MnBr2F8 [P-1] was studied in r2SCAN+rVV10, where its magnetic moment equals 0.5 μB/atom.
WMo2Cl12 [P-31m] was studied in r2SCAN+U+rVV10, where its magnetic moment equals 0.0 μB/atom.
Ca2ZnRhO6 [C2/m] was studied in r2SCAN, where its magnetic moment equals 0.0 μB/atom.
Within r2SCAN+rVV10, CsPuVS4 [P2_1/m] is found to have a magnetic moment of 0.9 μB/atom.